SnSe, freestanding sheet, in-plane strain: +1%, biaxial | DFT-r2SCAN (remark: doubtful: it relaxed to a cell whose proportions differ from the given one's by over 8%) | strain energy Es 1.259 meV per atom | mean in-plane stress (σxx + σyy)/2 (negative in compression) 0.414 N/m
orthorhombic VTiSi2 in No. 71, uniaxially strained by +3% along [001] | MACE-MPA-0 (machine-learned potential) | strain energy Es 4.707 meV per atom | stress along the uniaxial loading direction (positive for tension) 3.563 GPa